Simulation summary

harmonic transition-state theory on r²SCAN+rVV10//rev-vdW-DF2 run on reaction SiCl* → Cl* + Si* on Sc/Si-terminated ScSi(010) (axes c < a < b) (remark: the same calculation in rev-vdW-DF2 missed its lab check on barriers; the program warned about an electronic state) finished: log10 of the reverse reaction rate per site in s⁻¹ at unit coverages and 300 °C = 0.5
r²SCAN+rVV10 run on polar orthorhombic HfO₂ (space group Pca2₁), (111) layer biaxially strained by -2% finished: mass per unit volume = 10.815 g/cm^3, effective infrared-active mode frequency = 326 cm^-1
HSE06 on r²SCAN geometries run on amorphous InGaZnO4 (cooled at 3 K/ps), O atom (bonded to 1 In, 1 Ga and 2 Zn; 3.57 Å from the defect) at interstitial H (charge +1; as a hydroxyl; nearest metals Zn at 2.4 Å, Zn at 2.5 Å, In at 2.7 Å, Ga at 2.7 Å and Zn at 2.8 Å) (remark: such values missed their lab check; a learned potential made the glass; includes a lasting rearrangement of the glass) finished: ¹⁷O C_Q = 1.29 MHz
harmonic transition-state theory on RPBE//rev-vdW-DF2 run on reaction Mo(N(CH3)2)3* → Mo(N(CH3)2)2* + N(CH3)2* on Mo(111) finished: log10 kf(200 °C) in s⁻¹ = 13.0, log10 kf(300 °C) in s⁻¹ = 13.0, log10 kf(400 °C) in s⁻¹ = 13.0, log10 of the reverse reaction rate per site in s⁻¹ at unit coverages and 300 °C = 7.1
detailed balance with unit sticking on RPBE//rev-vdW-DF2 run on HF adspecies on the Al termination of Al₃Ta(110) (remark: the same calculation in rev-vdW-DF2 missed its lab check on binding energies) finished: log10 of the desorption rate constant in s⁻¹ at 200 °C = 12.2, log10 of the desorption rate constant in s⁻¹ at 300 °C = 12.4, log10 of the desorption rate constant in s⁻¹ at 400 °C = 12.5
LAK on r²SCAN geometries run on amorphous phase of In-Ga-Zn-O with 3:1:1 cation stoichiometry, In atom (neighbours O at 2.10, 2.12, 2.13, 2.20 and 2.23 Å; nearest metal Zn at 2.87 Å; 2.47 Å from the defect) at interstitial H (charge +1; as a hydroxyl; nearest metals In at 2.5 Å, Zn at 2.6 Å, In at 2.8 Å, In at 2.8 Å and Zn at 2.8 Å) (remark: such values missed their lab check, which had only other elements; a learned potential made the glass; includes a lasting rearrangement of the glass) finished: ¹¹⁵In quadrupolar coupling constant C_Q = 309 MHz, asymmetry parameter η of the electric field gradient tensor = 0.36
PBEsol (partly with r²SCAN force constants) + T-matrix and Boltzmann transport run on β-Si₃N₄ (space group P6₃/m, hexagonal), substitutional O on the N site (ON), N site at Wyckoff 2c (3-fold axis), q = +1, without phonon–carrier scattering, defect density 1e20 cm⁻³ (remark: the same calculation in r2SCAN missed its lab check on dopants that give free carriers; the defect's scattering is probably a little low; this method makes the pure crystal's conductivity far too high) finished: average defect scattering rate of 2 THz phonons from the force-constant difference alone = 0.032 ns⁻¹, average defect scattering rate of 3 THz phonons from the force-constant difference alone = 0.40 ns⁻¹, average defect scattering rate of 4 THz phonons from the force-constant difference alone = 0.37 ns⁻¹, average defect scattering rate of 6 THz phonons from the force-constant difference alone = 4.5 ns⁻¹, average defect scattering rate of 8 THz phonons from the force-constant difference alone = 14 ns⁻¹, average defect scattering rate of 12 THz phonons from the force-constant difference alone = 21 ns⁻¹
r²SCAN on HSE06 geometries run on diamond cubic Si, Mn at an interstitial site (Mnᵢ), charge 0, spin 3/2, about C3v symmetry, nucleus: Si with 4 Si at 2.35 to 2.36 Å, 5.94 Å from the atom with the most spin, mean of 3 alike (remark: the isotropic part lacks core polarization) finished: isotropic hyperfine constant a(²⁹Si) = 3.65 MHz, anisotropic ²⁹Si hyperfine constant b (A∥ = a + 2b) = -0.18 MHz
PBE0-D3(BJ)//ωB97X-D3(BJ) run on gas-phase ion-pair formation e⁻ + SnH3(NHMe) → SnH3⁻ + NHMe⁺ (rearranged) + e⁻ (remark: not checked against measurements) finished: thermodynamic threshold (T = 0 K) = 6.94 eV
optB88-vdW//r²SCAN+rVV10 run on disordered RuO2 layer on Ru(0001), with 3.8 OH per nm² (a model of ruthenium's native oxide), reaction [C4H12NSi]* + Ru(tmm)(CO)3 → [C4H12NSi]Ru(tmm)(CO)2* + CO (Ru(tmm)(CO)3 = tricarbonyl(trimethylenemethane)ruthenium) at a full inhibitor layer of bis(dimethylamino)dimethylsilane (bound by SiMe2(NMe2)2 + H* → SiC4H12N* + C2H7N; 1.9 per nm²), 1.57 nm² cell (remark: not checked against measurements; its electronic state is in doubt; one patch of a glass that a learned potential made) finished: adsorbed-product state energy with respect to the isolated reactants = 0.66 eV, reaction energy from the separated reactants to the separated products = 0.69 eV
rev-vdW-DF2 run on (101)-oriented alpha-cristobalite SiO₂ with 4.9 Q3 Si-OH surface sites per nm², band of the skeletal bend at Hf bonded to three N and two O (mixed with the skeletal bend at N bonded to two C and Hf; torsion of CH3 bonded to N; one mode per cell) at the reacting site after the step O-H* + Hf(NEtMe)4 → O-Hf(NEtMe)3* + HNEtMe, cell area 1.6 nm² (remark: such values missed their lab check in r2SCAN+rVV10; the product may have lower forms; less sure, as it couples to atoms that were held) finished: ω_harm = 305 cm^-1
r²SCAN+rVV10 run on wurtzite-structure AlN containing 4.17 at.% lithium and 4.17 at.% vanadium relative to total cations, stress-free, Al₄₄Li₂V₂N₄₈ SQS supercell, one configuration finished: longitudinal acoustic velocity along c (open circuit) = 10.61 km s⁻¹
PBEsol run on H_i in the Mo(110)-electrode/amorphous Al₂O₃/Mo(110)-electrode stack with 6.2 nm⁻² of excess O, 1.1 Å from the outermost electrode layer at interface 1, areal density 8.9×10¹³ cm⁻² (remark: one site in one model) finished: Bader electron transfer from the defect to the electrode = -0.38, qB(H), the net Bader charge = -0.43 e
PBEsol run on monoclinic (P21/c) ZrO2 with Mn on 9.38% of the cation sites and compensating vacancies on 4.69% of the O sites, stress-free, one quasi-random Zr29Mn3O61 cell finished: mean static relative permittivity at constant strain = 20.0, minimum principal value of the static relative permittivity tensor at fixed strain = 17.3, intermediate principal value of the clamped static dielectric tensor = 20.7, highest principal static relative permittivity at constant strain = 21.8
r²SCAN ΔSCF on r²SCAN+rVV10 geometries run on clean Ru(0001) surface, N atom (in C4H12N2Ti; bonded to 2 C and Ti, and to Ru of the surface) of the adsorbed product of the step Ti(NMe2)3* → Ti(NMe2)2* + NMe2* (earlier: Ti(NMe2)4 dissociates at its bond to NMe2), surface coverage 0.99 nm⁻² (remark: its lab check passed, but had no case like this; the product may have lower forms) finished: EB(N 1s) (EF = 0, calibrated to one experimental line) = 398.34 eV
PBE0-D3(BJ) on r²SCAN+rVV10 geometries run on hydrogenated amorphous silicon carbonitride (a-SiCN:H, 21 at.% H, Si₄₆N₃₂C₂₆H₂₈ cell), one CO2 molecule (remark: not checked against measurements; the glass is a bond-switching model; for the intact gas, which may also react with the glass; in some cells counted from a lower form of the glass) finished: energy of solution at the energetically preferred site (w.r.t. the free gas, negative means bound, median of 5 model cells) = -0.41 eV
PBEsol on HSE06 geometries run on amorphous HfO₂/amorphous InGaZn₄O₇ heterostructure, O vacancy with added 2 H (charge +2; 0.1 Å into the amorphous InGaZn4O7 from the interface; nearest its centre are H at 0.8 Å, H at 1.4 Å and O at 2.0 Å) in a stack (remark: atoms' shifts narrowly missed their lab check; one small model of the interface; includes a wider rearrangement of the stack) finished: change in initial-state O 1s binding energy caused by the defect at one atom 2.0 Å from its centre = 1.36 eV, change in initial-state Ga 2p binding energy caused by the defect at one atom 2.1 Å from its centre = 0.66 eV, change in initial-state Hf 4f binding energy caused by the defect at one atom 2.4 Å from its centre = 0.40 eV, change in initial-state O 1s binding energy caused by the defect at one atom 2.4 Å from its centre = 0.29 eV, change in initial-state Zn 2p binding energy caused by the defect at one atom 2.5 Å from its centre = 0.30 eV, change in initial-state O 1s binding energy caused by the defect at one atom 2.6 Å from its centre = 0.33 eV
r2SCAN run on amorphous phase of In-Ga-Zn-O with 1:1:2 cation stoichiometry, Zn atom (bonded to 4 O; 3.47 Å from the defect) at interstitial H (charge -1; as H on metal; nearest metals Zn at 1.7 Å, In at 2.1 Å, Zn at 2.3 Å, Ga at 2.6 Å and In at 3.2 Å) (remark: such values missed their lab check; a learned potential made the glass; usually not the lowest form at this charge) finished: nuclear quadrupole coupling constant C_Q of ⁶⁷Zn = -16.5 MHz, asymmetry parameter η of the electric field gradient tensor = 0.52
LAK on r²SCAN geometries run on β-Ga2O3 (C2/m) with H on 2.78% of the O sites (1.6×10²¹ cm⁻³), periodic array of neutral dopants, site beside 3 Ga (1 of them tetrahedral), at the undoped r2SCAN lattice, site symmetry m, no spin-orbit coupling (remark: the same calculation in HSE06 missed its lab check; another form is close in energy, and other methods may prefer it) finished: optical mass for E ∥ a in the rigid-band model of the undoped crystal at matched electron density = 0.498 m₀, optical (conductivity) effective mass of electrons in the b direction (undoped host, RBA, same carrier density) = 0.478 m₀, optical (conductivity) effective mass of electrons in the c* direction (undoped host, RBA, same carrier density) = 0.475 m₀
one-shot HSE06 on r²SCAN+rVV10 orbitals and geometries run on a free-standing (01-12) film of 8 cation layers cut from α (corundum, R-3c) Al2O3, indexed on a 4.8 × 4.8 × 13.0 Å cell, with 1 HCl taken up on each face per 24 Å² cell (remark: not checked against measurements) finished: surface energy (mean of both faces, relative to the crystal and free HCl at 0 K) = 0.67 J m-2, E_rel (refs. bulk R3̄c α phase and free HCl, 0 K) = 127.2 meV per cation, E_ads per HCl on the clean slab (negative if exothermic) = -1.716 eV
r2SCAN run on an O vacancy in amorphous In-Zn oxide (In:Zn = 1:1), Fermi level at the conduction band minimum, against ½O2 (remark: a learned potential made the glass; not checked against measurements) finished: standard deviation over samples of the minimum E_form plus long-range migration barrier, charge state +2 = 0.25 eV
scalar-relativistic CCSD(T) run on neutral Sr atom interacting with a neutral Pb atom in vacuum, lowest electronic state found, classical scattering, repulsive part of the potential, vs. center-of-mass energy (remark: not checked against measurements) finished: diffusion cross section at 100 eV = 5.83 Å², diffusion cross section at 300 eV = 3.63 Å², diffusion cross section at 1000 eV = 2.05 Å², diffusion cross section at 3000 eV = 1.12 Å²
RPBE ΔSCF on r²SCAN+rVV10 geometries run on bare, distorted (100) surface of cubic TaN, C atom (bonded to 3 H and C; one of 2 alike) of intact adsorbed iPrOH, surface coverage 0.65 nm⁻² (remark: its lab check passed, but had no case like this; the thin slab distorts; the surface is metastable, as it has a lower form; the slab is probably too thin, so it may be 0.4 eV off; the hole is probably overscreened in this small cell) finished: EB(C 1s) (EF = 0, calibrated to one experimental line) = 286.23 eV
r2SCAN run on Al1 N1 (space group P6₃mc, hexagonal), WZ, uniaxial strain ⊥ (0001), laterally clamped finished: elastic strain energy per atom under a tensile strain of 1.2% = 1.8 meV atom⁻¹, elastic strain energy per atom under a tensile strain of 3% = 11.2 meV atom⁻¹, elastic strain energy per atom under a tensile strain of 6% = 44.1 meV atom⁻¹, elastic strain energy per atom under a tensile strain of 9% = 96.7 meV atom⁻¹, elastic strain energy per atom under a tensile strain of 12% = 165.0 meV atom⁻¹, elastic strain energy per atom under a tensile strain of 15% = 242.9 meV atom⁻¹